{"compound": "cleavage of the Hf-O bond in HfF₃-OSi(OH)₃ (a model cluster for Hf silicate) by aqueous HF", "system": "explicit solvation by 3 further H2O, 1 mol dm⁻³ etchant, mechanism in which the metal first coordinates the new ligand", "method": "ωB97M-V/C-PCM//B3LYP-D4", "remark": "this method missed its lab check; in ωB97M-V/SMD it lies below a neighboring minimum, so is no barrier from that side; includes the metal's uptake of water; the metal may hold too few waters; forms with a further bridge, which can be much lower, were left out", "ΔG‡(TS2, H transfer) measured from the separated reactants at 25 °C [kJ/mol]": -121.3}
{"compound": "Si–Si bond scission by OH⁻ in water for the silicon model cluster Si(OH)₃–Si(SiH₃)₃", "system": "3 additional explicit H₂O, etchant at 1 mol L⁻¹, associative reaction path", "method": "ωB97M-V/SMD//B3LYP-D4", "remark": "this method missed its lab check; in ωB97M-V/SMD it lies below a neighboring minimum, so is no barrier from that side", "ΔG‡ of TS2 (Si–Si scission, 25 °C) measured from the separated reactants [kJ/mol]": 0.6}
{"compound": "aqueous cleavage of the Si-O bond of SiH2(SiH3)-OH (a cluster model of silicon) by F⁻", "system": "3 additional explicit H₂O, etchant at 1 mol L⁻¹, associative reaction path", "method": "ωB97M-V/SMD//B3LYP-D4", "remark": "this method missed its lab check; no saddle was found, so a constrained structure stands in for it; in ωB97M-V/SMD it lies below a neighboring minimum, so is no barrier from that side", "Gibbs free energy ΔG at 25 °C of the second transition state, in which the Si–O bond breaks and H is transferred, referenced to infinitely separated reactants [kJ/mol]": 81.5}
{"compound": "solution-phase oxidation of the Si-Si linkage of Si(OH)₃-Si(GeH₃)₃ (a molecular cluster representing SiGe) by CH3C(O)OOH in water", "system": "stepwise oxidative pathway, 1 M etchant, 3 added explicit waters", "method": "ωB97M-V/C-PCM//B3LYP-D4", "remark": "this method missed its lab check; in ωB97M-V/SMD it lies below a neighboring minimum, so is no barrier from that side", "ΔG‡(TS2, H transfer) measured from the separated reactants at 25 °C [kJ/mol]": 62.9}
{"compound": "aqueous Ge–N bond cleavage by HF and H₃O⁺ in the GeF₃-NH₂ cluster model of an oxidized germanium nitride surface", "system": "1 M pre-complexed etchant, +3 explicit H2O, associative route", "method": "PBE0-D3(BJ)/SMD//B3LYP-D4", "remark": "this method missed its lab check; in ωB97M-V/SMD it lies below a neighboring minimum, so is no barrier from that side", "ΔG‡(TS2, H transfer) measured from the separated reactants at 25 °C [kJ/mol]": -11.3}
{"compound": "H₃PO₄-assisted Si-N hydrolysis step in aqueous etching of SiCN (modeled by the Si(OH)₃-NHSi(CH₃)₃ cluster)", "system": "3 additional explicit H₂O, etchant at 1 mol L⁻¹, associative reaction path", "method": "LC-ωPBE-D3(BJ)/SMD//B3LYP-D4", "remark": "this method missed its lab check; in ωB97M-V/SMD it lies below a neighboring minimum, so is no barrier from that side", "ΔG‡(TS2, H transfer) measured from the separated reactants at 25 °C [kJ/mol]": 11.7}
{"compound": "aqueous-phase scission of the tungsten–oxygen bond in WO₂(OH)-OWO₂OH (a molecular model for WO₃) by H₃PO₄", "system": "explicit solvation by 6 further H2O, 1 mol dm⁻³ etchant, mechanism in which the metal first coordinates the new ligand", "method": "PBE0-D3(BJ)/SMD//B3LYP-D4", "remark": "this method missed its lab check; the vibrations don't confirm a saddle; includes the metal's uptake of water; the metal may hold too few waters; forms with a further bridge, which can be much lower, were left out", "free energy of the second transition state (W–O bond breaking) relative to the isolated reactants at 25 °C [kJ/mol]": -3.3}
{"compound": "Ti–N bond cleavage in TiF₃-NHTi(OH)₃ (a cluster model of an oxidized titanium nitride surface) by H₃PO₄ in aqueous solution", "system": "explicit solvation by 3 further H2O, 1 mol dm⁻³ etchant, mechanism in which the metal first coordinates the new ligand", "method": "LC-ωPBE-D3(BJ)/SMD//B3LYP-D4", "remark": "this method missed its lab check; no saddle was found, so a constrained structure stands in for it; includes the metal's uptake of water; the metal may hold too few waters; forms with a further bridge, which can be much lower, were left out", "free energy of the second transition state (Ti–N bond breaking) relative to the isolated reactants at 25 °C [kJ/mol]": -68.6}
{"compound": "aqueous cleavage of the Ge-O bond of Ge(GeH3)3-OGeH3 (a cluster model of germanium's native oxide) by HF with H3O⁺", "system": "1 M pre-complexed etchant, +3 explicit H2O, associative route", "method": "ωB97M-V/SMD//B3LYP-D4", "remark": "this method missed its lab check; no saddle was found, so a constrained structure stands in for it", "free energy of the second transition state (Ge–O bond breaking) relative to the isolated reactants at 25 °C [kJ/mol]": -1.3}
{"compound": "aqueous-phase scission of the silicon–oxygen bond in SiF₃-OSiH₃ (a molecular model for SiO₂) by H₃PO₄", "system": "no additional explicit waters, 1 M etchant, associative pathway", "method": "r2SCAN-D4/SMD//B3LYP-D4", "remark": "this method missed its lab check; in ωB97M-V/SMD it lies below a neighboring minimum, so is no barrier from that side", "ΔG‡(TS2, H transfer) measured from the separated reactants at 25 °C [kJ/mol]": 37.1}
{"compound": "Ga-As bond oxidation in an aqueous medium with H₂O₂ as the oxidizing agent (GaAs represented by a Ga(OH)₂(H₂O)-AsH₂ cluster)", "system": "stepwise oxidative pathway, 1 M etchant, 3 added explicit waters", "method": "ωB97M-V/SMD//B3LYP-D4", "remark": "this method missed its lab check; probably too high, as this functional overestimates saddles with a long O-O bond; includes the metal's uptake of water; the metal may hold too few waters", "Gibbs energy of the second transition state relative to the separated reactants (Ga-O forms, As-O forms, Ga-As breaks and O-O breaks, 25 °C) [kJ/mol]": 118.8}
{"compound": "the aqueous cleavage of the Si-H bond of SiF3-H by OH⁻ with N(CH3)4⁺", "system": "3 further explicit waters, etchant at 1 mol/L, its parts already together, associative path", "method": "ωB97M-V/SMD//B3LYP-D4", "remark": "this method missed its lab check; in ωB97M-V/SMD it lies below a neighboring minimum, so is no barrier from that side", "Gibbs free energy of TS2 (Si–O bond formation) relative to the separated reactants at 25 °C [kJ/mol]": -51.8}
{"compound": "Si–N bond cleavage in the silicon nitride cluster model Si(OH)F₂-NHSiH₃ by HF with HCl in aqueous solution", "system": "1 M pre-complexed etchant, +3 explicit H2O, associative route", "method": "DLPNO-CCSD(T)/CBS//B3LYP-D4 plus ωB97M-V/SMD solvation", "remark": "this method missed its lab check; no saddle was found, so a constrained structure stands in for it", "free energy of the second transition state (Si–N bond breaking) relative to the isolated reactants at 25 °C [kJ/mol]": -14.9}
{"compound": "HF₂⁻-mediated Ta–O bond scission in the Ta₂O₅ model cluster TaO(OH)₂-OTaO(OH)₂ in water", "system": "no further explicit waters, etchant at 1 mol/L, a path on which the metal first binds the new group", "method": "ωB97M-V/SMD//B3LYP-D4", "remark": "this method missed its lab check; in ωB97M-V/SMD it lies below a neighboring minimum, so is no barrier from that side; includes the metal's uptake of water; the metal may hold too few waters; with so few waters the separated reactants lie too high, so the etchant seems too reactive; forms with a further bridge, which can be much lower, were left out", "Gibbs free energy ΔG at 25 °C of the second transition state, in which the Ta–F bond forms and hydrogen is transferred, referenced to infinitely separated reactants [kJ/mol]": -51.2}
{"compound": "Al–N bond-breaking reaction of the AlN model cluster Al(OH)₂(H₂O)-NHAl(OH)₂(H₂O) with AcOH in water", "system": "explicit solvation by 3 further H2O, 1 mol dm⁻³ etchant, mechanism in which the metal first coordinates the new ligand", "method": "LC-ωPBE-D3(BJ)/SMD//B3LYP-D4", "remark": "this method missed its lab check; no saddle was found, so a constrained structure stands in for it; includes the metal's uptake of water; the metal may hold too few waters; forms with a further bridge, which can be much lower, were left out", "free energy of the second transition state (Al–N bond breaking) relative to the isolated reactants at 25 °C [kJ/mol]": 27.5}
{"compound": "the aqueous oxidation of the Si-Si bond of Si(OH)3-SiH2CH3 (a cluster model of carbon-doped silicon) by peracetic acid", "system": "3 further explicit waters, etchant at 1 mol/L, multistep oxidation", "method": "LC-ωPBE-D3(BJ)/SMD//B3LYP-D4", "remark": "this method missed its lab check; in ωB97M-V/SMD it lies below a neighboring minimum, so is no barrier from that side", "ΔG‡(TS2, H transfer) measured from the separated reactants at 25 °C [kJ/mol]": 60.0}
{"compound": "the aqueous cleavage of the Ge-O bond of Ge(OH)3-OGe(OH)3 (a cluster model of GeO2) by water", "system": "6 further explicit waters, in pure water, associative path", "method": "ωB97M-V/C-PCM//B3LYP-D4", "remark": "this method missed its lab check; in ωB97M-V/SMD it lies below a neighboring minimum, so is no barrier from that side", "ΔG‡(TS2, H transfer) measured from the separated reactants at 25 °C [kJ/mol]": 32.0, "Gibbs free energy of TS3 (H transfer) relative to the separated reactants at 25 °C [kJ/mol]": 33.6}